Computed values

We ran r2SCAN meta-GGA on tetragonal CuF$_{2}$O$_{2}$Sr$_{2}$ (I4/mmm) and found that its calculated band gap E$_{g}$ is 0.18 eV. When tetragonal Al$_{2}$NiO$_{7}$Sr$_{2}$ (P-42$_{1}$m) is calculated with r2SCAN meta-GGA, the calculated band gap E$_{g}$ is 0.16 eV. When Zr3Ni3Bi4 (I-43d) (no spin) is calculated with DFT (PBE), the calculated band gap E$_{g}$ is 0.47 eV. When tetragonal CaMnSn (P4/nmm) is calculated with r2SCAN+rVV10, the calculated band gap E$_{g}$ is 0.27 eV. We ran HSE06 hybrid DFT on Rb3BiF6 (R-3) and found that its calculated band gap E$_{g}$ is 6.21 eV. We ran r2SCAN meta-GGA on monoclinic AsCrO$_{5}$ (Cc) and found that its calculated band gap E$_{g}$ is 1.72 eV. When orthorhombic Cl$_{3}$F$_{10}$K$_{3}$Sn$_{5}$ (Cmcm) is calculated with r2SCAN+rVV10, the calculated band gap E$_{g}$ is 3.40 eV. When orthorhombic Be$_{2}$N$_{2}$Zn (Amm2) is calculated with HSE06 hybrid DFT, the calculated band gap E$_{g}$ is 3.33 eV. When orthorhombic Ag$_{2}$LiTe (Cmcm) is calculated with HSE06 hybrid DFT, the calculated band gap E$_{g}$ is 0.00 eV. When monoclinic Br$_{2}$Cl$_{2}$Te$_{15}$ (C2) is calculated with HSE06 hybrid DFT, the calculated band gap E$_{g}$ is 1.04 eV. We ran HSE06 with spin-orbit coupling on cubic O$_{4}$Tl$_{3}$V (I-43m) and found that its calculated band gap E$_{g}$ is 2.68 eV. When CsBaF3 (Cmcm) is calculated with HSE06 hybrid DFT, the calculated band gap E$_{g}$ is 7.95 eV. We ran r2SCAN+rVV10 on monoclinic CdNa$_{2}$S$_{4}$Ti (P2/c) and found that its calculated band gap E$_{g}$ is 1.27 eV. When trigonal AlRhTe (P-3m1) (no spin) is calculated with r2SCAN+rVV10, the calculated band gap E$_{g}$ is 0.00 eV. When tetragonal CoF$_{3}$ (P4$_{2}$/mnm) is calculated with r2SCANh, the calculated band gap E$_{g}$ is 2.96 eV. We ran r2SCAN meta-GGA on Hf6NiTe2 (P-62m) and found that its calculated band gap E$_{g}$ is 0.00 eV.